## monoclinic AgMgGaSe3 in #8
r²SCAN+rVV10 results
hydrostatic piezoelectric coefficient d_h: 0.5 pC/N
largest shear piezoelectric strain constant: 13.4 pC/N
k²_max (thickness-shear mode): 2.7 %
clamped-film sensing figure of merit: 3.4 GV/m

## Ca3Mg4Sn4 in Immm
r2SCAN results
cell volume per atom: 26 Å^3/atom

## Cd2SnGeAs4 in I-4
r2SCAN results
formation energy from the elements: -0.2 eV atom⁻¹

## argyrodite Ag8GeS6
r2SCAN results
net spin moment: 0.0 μ_B/atom

## Fe8In2Sn in C2/m
r2SCAN results
formation energy from the elements: 0.1 eV atom⁻¹

## orthorhombic HfZrN in #31
r2SCAN results
bulk modulus K: 190 GPa

## Sr2CdAs2 in Cmc21
r2SCAN results
shear modulus G: 27 GPa
elastic modulus (E): 67 GPa

## cubic PdAl2 in #225
r2SCAN results
cell volume per atom: 17 Å^3/atom

## MgAl in P4/mmm, (100) surface
r²SCAN+rVV10 results
surface energy γ: 1.0 J/m²

## monoclinic Fe13Ge2 (010) surface in #12
r2SCAN results
work function: 4.7 eV

## chalcopyrite AgGaS2
r2SCAN results
net spin moment: 0.0 μ_B/atom

## orthorhombic Sc2SiAs in #63
G₀W₀@r²SCAN results
inelastic lifetime τ of 2 eV electrons in the G0W0 approximation: 7.4 fs
G0W0 electron inelastic scattering length at 2 eV: 2.1 nm
G0W0 electron inelastic scattering length at 5 eV: 0.6 nm
G0W0 quasiparticle lifetime of holes 2 eV below the Fermi level: 10.3 fs
inelastic scattering length of holes at 2 eV in the G0W0 approximation: 3.1 nm